Computed values

monoclinic MgB2F8 in C2/m, #12, two-dimensional (2D) nanosheet, 2-layer slab by mTASK → E_vac − E_VBM 11.12 eV
SrMgSi in Pnma, (100) surface, 15.5 Å film by HSE12s → E_vac − E_VBM 4.38 eV
monoclinic Mg3SeTe2 (010) surface in Cc, #9, d_slab = 6.7 Å by HSE06 hybrid DFT → E_vac − E_VBM 6.13 eV
rhombohedral InNaSe2 (11-20) surface in R-3m, #166, d_slab = 4.0 Å by r2SCAN meta-GGA → E_vac − E_VBM 5.82 eV
orthorhombic In2NAs (110) surface in Pmc21, #26, d_slab = 13.5 Å by r2SCAN+SOC → E_vac − E_VBM 5.13 eV
monoclinic SnTeS4 in C2/m, #12, two-dimensional (2D) nanosheet, 1L by SG4 → E_vac − E_VBM 5.78 eV
trigonal ordered In0.25Ga0.75P0.75Sb0.25 (11-20) surface in P3m1, #156, d_slab = 10.1 Å by r2SCAN meta-GGA → E_vac − E_VBM 5.04 eV
monoclinic SnCd2O4 (010) surface in C2/m, #12, d_slab = 8.2 Å by r2SCAN meta-GGA → E_vac − E_VBM 6.01 eV
rhombohedral MgPSe3 in R-3, #148, two-dimensional (2D) nanosheet, 2-layer slab by r2SCAN+D3(BJ) → E_vac − E_VBM 6.25 eV
monoclinic ordered Mg0.5Hg0.5O (001) surface in C2/c, #15, d_slab = 5.3 Å by r2SCAN meta-GGA → E_vac − E_VBM 6.04 eV
Li2O in P42/mnm, (001) surface, 13.8 Å film by DFT-LDA → E_vac − E_VBM 5.22 eV
γ-TaNO (001) surface, d_slab = 6.4 Å by optB88-vdW → E_vac − E_VBM 6.10 eV
monoclinic PdPtSe4 in C2/m, #12, two-dimensional (2D) nanosheet, 1L by HSE06+D3(BJ) (remark: doubtful: this k-mesh is coarse for a metal) → E_vac − E_VBM 5.93 eV
NiAs-type BaO (10-10) surface in P63/mmc, #194, d_slab = 16.2 Å by HSE06 hybrid DFT → E_vac − E_VBM 2.38 eV [observed: BaO (Fm-3m): ionisation energy = 5 eV (photoemission threshold)]
tetragonal Al2CaTe4 (100) surface in I422, #97, d_slab = 12.0 Å by mTASK → E_vac − E_VBM 6.00 eV
orthorhombic ordered Sn0.5Ge0.5O2 (100) surface in Pmmm, #47, d_slab = 7.6 Å by DFT (PBEsol) → E_vac − E_VBM 6.56 eV
monoclinic Cd3Se2Te (010) surface in Cc, #9, d_slab = 11.4 Å by vdW-DF-cx → E_vac − E_VBM 5.59 eV
orthorhombic AgSbS2 (100) surface in Pnma, #62, d_slab = 15.4 Å by HISS → E_vac − E_VBM 6.38 eV
orthorhombic Ca2SiS4 (010) surface in Fddd, #70, d_slab = 11.9 Å by HSE03 → E_vac − E_VBM 6.50 eV
monoclinic RbBr2Cl (010) surface in Cm, #8, d_slab = 7.7 Å by DFT (PBEsol) → E_vac − E_VBM 5.81 eV
cubic WCaRa2O6 (110) surface in Fm-3m, #225, d_slab = 12.0 Å by MS0 → E_vac − E_VBM 5.14 eV
TiZrHfS6, two-dimensional (2D) nanosheet by TM → E_vac − E_VBM 6.33 eV
MgAgCl3 in R-3, (11-20) surface, 13.0 Å film by HSE06 hybrid DFT → E_vac − E_VBM 7.92 eV
orthorhombic MgCaS2 (001) surface in Cmcm, #63, d_slab = 10.9 Å by HSE06 hybrid DFT → E_vac − E_VBM 5.80 eV
orthorhombic HgSe (110) surface in Pmn21, #31, d_slab = 7.8 Å by HSE06 hybrid DFT → E_vac − E_VBM 5.90 eV [observed: HgSe (F-43m): ionisation energy = 5.8 eV (photoelectric threshold)]
YBiO4 in P2/c, (001) surface, 8.2 Å film by mTASK → E_vac − E_VBM 7.39 eV
TlI-type TlBr, two-dimensional (2D) nanosheet, 2-layer slab by TM → E_vac − E_VBM 5.19 eV
rhombohedral ScInO3 (11-20) surface in R3m, #160, d_slab = 6.8 Å by DFT-LDA → E_vac − E_VBM 6.35 eV
trigonal ZnSnSSe in P3m1, #156, two-dimensional (2D) nanosheet, 2-layer slab by rVV10 (remark: doubtful) → E_vac − E_VBM 5.25 eV
rhombohedral IrCuS2 (11-20) surface in R-3m, #166, d_slab = 10.7 Å by r2SCAN meta-GGA → E_vac − E_VBM 5.33 eV
tetragonal WAg2Se4 in I-42m, #121, two-dimensional (2D) nanosheet, 2-layer slab by HISS → E_vac − E_VBM 5.90 eV
monoclinic ordered Hf0.5Zr0.5SSe in C2/m, #12, two-dimensional (2D) nanosheet, 5-layer slab by SCAN+rVV10 → E_vac − E_VBM 6.20 eV